{"formula": "gas-phase ligand exchange Ru(MeCp)2 + AlH3 → RuH(MeCp) + AlH2(MeCp)", "xc": "ωB97X-D3(BJ)", "relative entropy ΔS of the singlet TS in step 1 of 2 at 298 K and 1 bar (separated reactants as zero) [J/(mol K)]": -147.4, "ΔZPVE (TS minus isolated reactants, singlet PES, step 1 of 2) [kJ mol⁻¹]": 5.2}
{"formula": "Sc–F bond in gas-phase ScF", "xc": "PBE0-D3(BJ)//ωB97X-D3(BJ)", "remark": "not checked against measurements", "dissociation energy at 0 K [eV]": 6.15}
{"formula": "a-SiO₂ (4.1 OH/nm²)", "case": "SiH2I2 adsorbed, 1.45 nm² supercell", "xc": "transition-state theory on r2SCAN+rVV10", "remark": "not checked against measurements; one patch of a glass that a learned potential made; the slab has a lower form", "Arrhenius activation energy Ea,des for desorption of the intact molecule, T = 250 °C [eV]": 0.58, "log₁₀ of the Arrhenius prefactor for desorption of the intact molecule, in s⁻¹, at 250 °C": 16.7, "log10 of the first-order rate constant for molecular desorption in s⁻¹ at 150 °C": 9.7, "log10 of the first-order rate constant for molecular desorption in s⁻¹ at 250 °C": 11.1, "log10 of the first-order rate constant for molecular desorption in s⁻¹ at 350 °C": 12.0, "log10 of the first-order rate constant for molecular desorption in s⁻¹ at 450 °C": 12.6}
{"formula": "HfO₂/SiO₂ bilayer on (110) silicon", "case": "O atom (bonded to 2 Si at 1.61 to 1.63 Å with an angle of 135°; 2.6 Å into the amorphous SiO2 from the SiO2/HfO2 interface nearest the channel's lower face) in a stack", "xc": "HSE06 ΔSCF", "remark": "atoms' shifts narrowly missed their lab check; one small model of the interface", "ΔEB(O 1s) relative to the average inside the amorphous SiO₂ on the upper channel face [eV]": 0.12}
{"formula": "clean RuAl(110)", "case": "surface Ru atom (bonded to 6 Al and 4 Ru, and to N of the adsorbate; 0.1 Å above the adsorbate-free surface's top heavy atom) beside reacted Sn(NMe2)4 (split into C6H18N3Sn (on Al and Ru) and C2H6N (on Al and Ru)), coverage = 1.00/nm2", "xc": "r2SCAN on r2SCAN+rVV10 geometries", "remark": "other products may be lower", "Bader charge on Ru in the ground state [e]": -1.30, "Ru Bader charge (core-hole state, incl. hole charge) [e]": -1.21}
{"formula": "Zr + Pt system (two neutral atoms in free space)", "case": "vs. Ecm, classical scattering on the repulsive part of V(r), lowest state found", "xc": "scalar-relativistic MP2", "remark": "not checked against measurements; far from CCSD(T), as second order isn't enough", "transport cross section at 100 eV [Å²]": 4.89, "transport cross section at 300 eV [Å²]": 3.31}
{"formula": "clean Mo(110)", "case": "reaction Mo(NtBu)2(NMe2)2 → Mo(NtBu)2(NMe2)* + NMe2* (Mo(NtBu)2(NMe2)2 = bis(tert-butylimido)bis(dimethylamido)molybdenum) at a full inhibitor layer of 3-hexyne (bound by hexyne → C6H9* + ½ H2; 3.3 per nm²), 1.54 nm² supercell", "xc": "optB88-vdW//r2SCAN+rVV10", "remark": "not checked against measurements; from a constrained structure, not a true saddle", "TS energy relative to separated reactants [eV]": 2.91, "ETS(inhibited) − ETS(uninhibited), each at its best site [eV]": 6.93}
{"formula": "amorphous oxide of In and Zn in the atomic ratio 1:1", "case": "Zn atom (bonded to 4 O; 2.97 Å from the defect) at an O vacancy holding one H (charge -1; as H on metal; the missing O was bonded to 3 In and 1 Zn; nearest metals In at 1.7 Å, In at 2.3 Å, In at 2.5 Å, In at 2.5 Å and Zn at 3.5 Å)", "xc": "r²SCAN", "remark": "not checked against measurements; a learned potential made the glass; it may ionize in a larger cell; metals trap two of the electrons, and in HSE06 such forms are almost never as stable as charge +1; without the cell's charged background, about 0.2 eV higher per unit of positive charge; with the core hole its sign may differ", "initial-state Zn 1s binding energy relative to the average for zinc in the defect-free film [eV]": -0.20, "initial-state Zn 1s core-level binding energy shift relative to the same atom in the defect-free structure [eV]": 0.07}